Calculated properties

Task: estimate the r²SCAN result for γ-trilithium vanadate (600 K).
Answer: intragrain lattice thermal conductivity along a for a grain size of 100 nm 3.5 W/(m K), lattice thermal conductivity along the b axis within a single 100 nm grain 4.9 W/(m K) and intragrain lattice thermal conductivity along c for a grain size of 100 nm 4.7 W/(m K)

Task: estimate the r²SCAN result for Mg₂CoCr₃S₈ (R-3m, rhombohedral) (600 K).
Answer: intragrain lattice thermal conductivity along a for a grain size of 100 nm 5.4 W/(m K), lattice thermal conductivity along the b axis within a single 100 nm grain 5.4 W/(m K) and intragrain lattice thermal conductivity along c for a grain size of 100 nm 5.6 W/(m K)

Task: estimate the r2SCAN+rVV10 result for AgCuSb₂Se₄ (C2, monoclinic) (300 K).
Answer: intragrain lattice thermal conductivity along a for a grain size of 100 nm 0.63 W/(m K), lattice thermal conductivity along the b axis within a single 100 nm grain 0.46 W/(m K) and intragrain lattice thermal conductivity along c for a grain size of 100 nm 0.77 W/(m K)

Task: estimate the r2SCAN+U result for CaMnGeO4 (Pnma) (at 300 K).
Answer: intragrain lattice thermal conductivity along a for a grain size of 100 nm 2.5 W/(m K), lattice thermal conductivity along the b axis within a single 100 nm grain 3.8 W/(m K) and intragrain lattice thermal conductivity along c for a grain size of 100 nm 4.1 W/(m K)

Q: What does r²SCAN give for Sr₃V₂O₃S₄ (P6₃, hexagonal) (600 K)?
A: The intragrain lattice thermal conductivity along a for a grain size of 100 nm is 0.62 W/(m K), the lattice thermal conductivity along the b axis within a single 100 nm grain is 0.62 W/(m K) and the intragrain lattice thermal conductivity along c for a grain size of 100 nm is 1.0 W/(m K).

Q: What does r²SCAN give for 2-manganese tetraphosphide (600 K)?
A: The intragrain lattice thermal conductivity along a for a grain size of 100 nm is 18 W/(m K), the lattice thermal conductivity along the b axis within a single 100 nm grain is 16 W/(m K) and the intragrain lattice thermal conductivity along c for a grain size of 100 nm is 16 W/(m K).

Task: estimate the r2SCAN+U result for LaFe₂SnO₆ (P1, triclinic) (600 K).
Answer: intragrain lattice thermal conductivity along a for a grain size of 100 nm 2.0 W/(m K), lattice thermal conductivity along the b axis within a single 100 nm grain 1.9 W/(m K) and intragrain lattice thermal conductivity along c for a grain size of 100 nm 1.8 W/(m K)

Task: estimate the r²SCAN result for La₃YV₄O₁₆ (C222, orthorhombic) (300 K).
Answer: intragrain lattice thermal conductivity along a for a grain size of 100 nm 4.7 W/(m K), lattice thermal conductivity along the b axis within a single 100 nm grain 3.6 W/(m K) and intragrain lattice thermal conductivity along c for a grain size of 100 nm 3.5 W/(m K)

Q: What does r2SCAN+U give for AgCr(PO4)2 (P-1) (at 600 K)?
A: The intragrain lattice thermal conductivity along a for a grain size of 100 nm is 2.2 W/(m K), the lattice thermal conductivity along the b axis within a single 100 nm grain is 3.1 W/(m K) and the intragrain lattice thermal conductivity along c for a grain size of 100 nm is 2.0 W/(m K).

Q: What does r2SCAN+rVV10 give for Cs₂RbPaSe₄ (P2/m, monoclinic) (300 K)?
A: The intragrain lattice thermal conductivity along a for a grain size of 100 nm is 0.47 W/(m K), the lattice thermal conductivity along the b axis within a single 100 nm grain is 0.83 W/(m K) and the intragrain lattice thermal conductivity along c for a grain size of 100 nm is 0.53 W/(m K).

Task: estimate the r²SCAN result for NdZnSbO (P4/nmm, tetragonal) (600 K).
Answer: intragrain lattice thermal conductivity along a for a grain size of 100 nm 1.8 W/(m K), lattice thermal conductivity along the b axis within a single 100 nm grain 1.8 W/(m K) and intragrain lattice thermal conductivity along c for a grain size of 100 nm 0.71 W/(m K)

Q: What does r2SCAN+rVV10 give for Li₂BeSiTe₄ (I-4, tetragonal) (300 K)?
A: The intragrain lattice thermal conductivity along a for a grain size of 100 nm is 3.1 W/(m K), the lattice thermal conductivity along the b axis within a single 100 nm grain is 3.1 W/(m K) and the intragrain lattice thermal conductivity along c for a grain size of 100 nm is 3.6 W/(m K).

Q: What does r2SCAN+rVV10 give for Cs₄RuO₄ (C2/m, monoclinic) (300 K)?
A: The intragrain lattice thermal conductivity along a for a grain size of 100 nm is 0.65 W/(m K), the lattice thermal conductivity along the b axis within a single 100 nm grain is 0.95 W/(m K) and the intragrain lattice thermal conductivity along c for a grain size of 100 nm is 0.73 W/(m K).

Task: estimate the r²SCAN result for Mg₂CrN₃ (Cmc2₁, orthorhombic) (300 K).
Answer: intragrain lattice thermal conductivity along a for a grain size of 100 nm 12 W/(m K), lattice thermal conductivity along the b axis within a single 100 nm grain 14 W/(m K) and intragrain lattice thermal conductivity along c for a grain size of 100 nm 18 W/(m K)

Q: What does r²SCAN give for ordered Ba₀.₅Ca₁.₅Ge (Pmc2₁, orthorhombic) (300 K)?
A: The intragrain lattice thermal conductivity along a for a grain size of 100 nm is 0.79 W/(m K), the lattice thermal conductivity along the b axis within a single 100 nm grain is 0.62 W/(m K) and the intragrain lattice thermal conductivity along c for a grain size of 100 nm is 0.72 W/(m K).

Task: estimate the r²SCAN result for Pr(SO₄)Cl (P2₁/c, monoclinic) (300 K).
Answer: intragrain lattice thermal conductivity along a for a grain size of 100 nm 1.0 W/(m K), lattice thermal conductivity along the b axis within a single 100 nm grain 1.0 W/(m K) and intragrain lattice thermal conductivity along c for a grain size of 100 nm 0.85 W/(m K)